Computed values

Q: What does BEEF-vdW give for HfSnPtSe$_{3}$S$_{3}$ in P1, no. 1?
A: The orientationally averaged effective hole mass (harmonic average) is 0.546 m₀.

Task: estimate the WC result for Mg2SeTe in R-3m.
Answer: orientationally averaged effective hole mass (harmonic average) 0.298 m₀

Task: estimate the r²SCAN+D3(BJ)-ATM result for Sb$_{4}$S$_{5}$ in P2$_{1}$, no. 4.
Answer: orientationally averaged effective hole mass (harmonic average) 1.505 m₀

Q: What does TASK give for CaAl$_{2}$Te$_{4}$ in P4/nbm, no. 125?
A: The orientationally averaged effective hole mass (harmonic average) is 0.538 m₀.

Q: What does TASK give for CsGaNH in P3m1, no. 156?
A: The orientationally averaged effective hole mass (harmonic average) is 0.689 m₀.

Q: What does r²SCAN give for MgCdHgS$_{3}$ in P$\bar{4}$m2, no. 115?
A: The orientationally averaged effective hole mass (harmonic average) is 0.469 m₀.

Task: estimate the r²SCAN result for Mg$_{2}$LaTaO$_{6}$ in C2/m, no. 12 (remark: doubtful).
Answer: orientationally averaged effective hole mass (harmonic average) 1.686 m₀

Task: estimate the GGA-PBEsol result for CsRbZnSe in F-43m.
Answer: orientationally averaged effective hole mass (harmonic average) 0.894 m₀, shear modulus (VRH average) 8.15 GPa, VRH-averaged elastic modulus E 20.94 GPa, elastic modulus C$_{11}$ 22.16 GPa and elastic modulus C$_{12}$ 13.22 GPa

Q: What does LDA give for NaLiAg$_{2}$Sr$_{2}$S$_{4}$ in Cm, no. 8?
A: The orientationally averaged effective hole mass (harmonic average) is 0.498 m₀.

Task: estimate the rVV10 result for Ga$_{2}$SnI$_{6}$ in R3, no. 146.
Answer: orientationally averaged effective hole mass (harmonic average) 1.678 m₀, shear modulus (VRH average) 6.62 GPa, VRH-averaged elastic modulus E 17.13 GPa, elastic modulus C$_{11}$ 27.16 GPa, elastic modulus C$_{12}$ 9.38 GPa and elastic modulus C$_{13}$ 7.77 GPa

Q: What does r²SCAN give for VMoF$_{6}$ in R$\bar{3}$, no. 148 (remark: doubtful)?
A: The orientationally averaged effective hole mass (harmonic average) is 5.915 m₀.

Q: What does AM05 give for Rb$_{2}$LiZrOF$_{5}$ in I4mm, no. 107 (remark: doubtful)?
A: The orientationally averaged effective hole mass (harmonic average) is 2.886 m₀.